First-principles data

Calculations on Ru2RhAl4 [R-3m] with MACE-MPA-0 (machine-learned potential) yield a Hill shear modulus of 65.51 GPa, an aggregate Young's modulus Y (VRH) of 173.2 GPa, a C11 of 279.1 GPa, a C12 of 106.3 GPa, a C13 of 99.03 GPa and a C33 of 292.4 GPa.
With MACE-MPA-0 (machine-learned potential), we obtain for Co₃Ni₂ [R3̄m, No. 166] a Hill shear modulus of 100.8 GPa, an aggregate Young's modulus Y (VRH) of 259.7 GPa, a C11 of 365.9 GPa, a C12 of 138.6 GPa, a C13 of 113.7 GPa and a C33 of 380.8 GPa.
Calculations on Sc₂MnCo₃ [P3̄m1, No. 164] with PET-OMat-S (machine-learned potential) yield a Hill shear modulus of 59.04 GPa, an aggregate Young's modulus Y (VRH) of 152.4 GPa, a C11 of 201.2 GPa, a C12 of 81.30 GPa, a C13 of 80.79 GPa and a C33 of 204.2 GPa.
Calculations on Cd₃HgSeTe₃ [P3m1, No. 156] with PBEsol yield a Hill shear modulus of 13.40 GPa, an aggregate Young's modulus Y (VRH) of 36.46 GPa, a C11 of 62.30 GPa, a C12 of 37.30 GPa, a C13 of 29.80 GPa and a C33 of 71.99 GPa.
With PET-OMat-S (machine-learned potential), we obtain for Pd₅Si₃ [Cmmm, No. 65] a Hill shear modulus of 28.90 GPa, an aggregate Young's modulus Y (VRH) of 81.18 GPa, a Hill-averaged Poisson ratio of 0.405, an aggregate compressional wave velocity VP of 4.519 km s⁻¹, a polycrystalline transverse sound velocity of 1.810 km s⁻¹ and an elastic Debye temperature θD of 250.3 K.
Calculations on Cd₇ZnS₇Se [R3m, No. 160] with Stillinger-Weber (force field) yield a Hill shear modulus of 40.79 GPa, an aggregate Young's modulus Y (VRH) of 100.6 GPa, a C11 of 120.5 GPa, a C12 of 35.76 GPa, a C13 of 32.32 GPa and a C33 of 124.3 GPa.
Calculations on Ag₂Cu₂TiS₄ [I4̄2m, No. 121] with PBEsol yield a Hill shear modulus of 26.62 GPa, an aggregate Young's modulus Y (VRH) of 71.35 GPa, a C11 of 115.1 GPa, a C12 of 47.57 GPa and a C13 of 59.14 GPa.
With r2SCAN+D3(BJ), we obtain for C₆H₄BrNO [P2₁, No. 4] a Hill shear modulus of 3.63 GPa, an aggregate Young's modulus Y (VRH) of 9.60 GPa and a Hill-averaged Poisson ratio of 0.322.